{"compound": "CdHg2Te3", "space_group": "C222, #21", "method": "MACE-MPA-0 (machine-learned potential)", "shear modulus (Hill average) [GPa]": 13.56, "Young's modulus (Hill average) [GPa]": 36.11}
{"compound": "MoGa4", "space_group": "Immm, #71", "system": "pressure: 2 GPa", "method": "PBEsol", "lattice constant a [Å]": 3.821, "lattice constant b [Å]": 5.880, "lattice constant c [Å]": 7.372, "density [g/cm³]": 7.516, "mean distance to the nearest neighbour [Å]": 2.429}
{"compound": "NaThCuS3", "space_group": "Cmcm, #63", "method": "r2SCAN+D4+SOC", "mean electron mass [m_e]": 1.13}
{"compound": "Co7Zn5B3", "space_group": "Pmma, #51", "method": "PBE", "energy of formation [eV/atom]": -0.17}
{"compound": "Sc2InAlO6", "space_group": "Cm", "method": "MACE-MPA-0 (machine-learned potential)", "remark": "without LO-TO splitting", "top optical phonon [cm-1]": 679}
{"compound": "Ta3Ge2Si4", "space_group": "C2, #5", "method": "PBE", "density of states within about 0.2 eV of the Fermi level [states/eV per atom]": 0.380}
{"compound": "CuPbAlAs2", "space_group": "Pmmm, #47", "method": "SevenNet-l3i5 (machine-learned potential)", "energy of formation [eV/atom]": 0.15}
{"compound": "GaBSb2", "space_group": "P-4m2, #115", "system": "pressure: 4 GPa", "method": "PBEsol", "calculated band gap [eV]": 0.00}
{"compound": "La3MnAl2O9", "space_group": "P4/mmm, #123", "method": "PBE", "volume [Å³/atom]": 11.4}
{"compound": "FeNiSbCl", "space_group": "P3m1, #156", "method": "PBEsol", "energy of formation [eV/atom]": 0.09}
{"compound": "Mn2Fe2PtNi3", "space_group": "Amm2, #38", "method": "PET-OMat-S (machine-learned potential)", "bulk modulus [GPa]": 138}
{"compound": "Cd7S3Se2Te2", "space_group": "Imm2, #44", "method": "Stillinger-Weber (force field)", "lowest optical phonon at the zone centre (negative if imaginary) [cm⁻¹]": 43.75}
{"compound": "In3AlPAs3", "space_group": "P3m1, #156", "method": "PET-MAD-S 1.6 (machine-learned potential)", "remark": "without LO-TO splitting", "top optical phonon [cm-1]": 414}
{"compound": "η2-AlCu", "space_group": "C2/m", "system": "+2.4% biaxial strain in the (001) plane", "method": "LDA", "density of states within about 0.2 eV of the Fermi level [states/eV per atom]": 0.216, "energy relative to the unstrained cell [meV/atom]": 12.43, "mean in-plane stress, positive in tension [GPa]": 6.007}
{"compound": "AlGe2TaO6", "space_group": "Fm-3m", "system": "at 7.5 GPa", "method": "PBE", "hole mass (harmonic mean over directions) [m_e]": 0.407}
{"compound": "ordered Hf0.5Ti0.5O2", "space_group": "C2/m, #12", "system": "+1.2% equibiaxial strain in (001)", "method": "PBEsol", "lattice constant a [Å]": 10.88, "lattice constant b [Å]": 3.924, "lattice constant c [Å]": 7.695, "density [g/cm³]": 6.326, "mean distance to the nearest neighbour [Å]": 1.964, "shortest distance from Hf to its first shell of neighbours [Å]": 2.029, "experiment": "unstrained Hf0.5Ti0.5O2 (Pbcn): density = 7.21 g/cm³"}